Zn₂HgSn₂Te₅ in R3m | r2SCAN (remark: doubtful: the gap is so narrow that the bands may be crossed or inverted) | calculated direct band gap: 0.586 eV
Pd₂Co₂Ir in P4/n | r2SCAN | mean density of states in a window of roughly ±0.4 eV centred on EF: 0.904 states/eV per atom | spin polarization P close to the Fermi level: -37.89 % | largest on-site spin moment: 2.116 μ_B
Tl₃Al₉N₂ in P3̄m1 | SevenNet-l3i5 (machine-learned potential) (remark: without LO-TO splitting) | ω_max(Γ): 764 cm^-1
thortveitite (Sc2Si2O7) in C2/m | PBEsol | mean distance between the scandium site and the 6 closest atoms: 2.117 Å